With hybrid DFT (HSE06), we obtain for Tc on Hf's site in monoclinic HfO2 (space group P21/c) (charge 0, spin 3/2, about C1 symmetry, nucleus: O with 1 Tc at 1.93 Å and 2 Hf at 2.06 to 2.16 Å, 1.93 Å from the atom with the most spin) a l = 1 component of the spin population in the atom's PAW sphere of 0.063 electrons. With hybrid DFT (HSE06), we obtain for a zinc atom occupying an aluminum lattice site neighboring a zirconium atom occupying an aluminum lattice site in α-aluminium oxide (charge +1, spin 1/2, about C1 symmetry, nucleus: O with 3 Al at 1.86 to 1.94 Å and 1 Zn at 2.20 Å, 2.7 Å from the atom with the most spin) a l = 1 component of the spin population in the atom's PAW sphere of 0.023 electrons. Calculations on a carbon atom occupying an oxygen lattice site neighboring a magnesium atom occupying a hafnium lattice site in ordered Hf$_{0.5}$Zr$_{0.5}$O$_{2}$ (space group Pc, no. 7) (polar orthorhombic phase, Hf and Zr in alternate (001) planes, charge +1, spin 1/2, on the O site with 2 Hf and 1 Zr at a mean 2.11 Å, about C1 symmetry, nucleus: O with 1 Mg at 2.03 Å, 2 Zr at 2.15 to 2.17 Å and 1 Hf at 2.22 Å, 3.22 Å from the atom with the most spin) with hybrid DFT (HSE06) (remark: this charge is never the stable one) yield a l = 1 component of the spin population in the atom's PAW sphere of 0.009 electrons. With hybrid DFT (HSE06), we obtain for a calcium atom occupying an aluminum lattice site neighboring a zinc atom occupying an aluminum lattice site in wurtzite aluminum nitride (charge 0, spin 1, about C1 symmetry, nucleus: N with 3 Al at 1.90 to 1.94 Å and 1 Ca at 2.23 Å, with the most spin) a l = 1 component of the spin population in the atom's PAW sphere of 0.492 electrons.